DFT results

Within finite-field PBEsol, those unreacted O-H bonds that were held in place (4 per cell) around the step O-H* + AlMe3 → O-AlMe2* + CH4 on hydroxylated m-HfO₂(1̄11) with 2.3 terminal and 2.3 bridging OH groups per nm² (1.3 nm² surface cell) (remark: not checked against measurements; the product may have lower forms; each bond is taken as a local mode) is found to have a post-reaction IR intensity summed over their stretching modes, with the field perpendicular to the surface of 82 km/mol.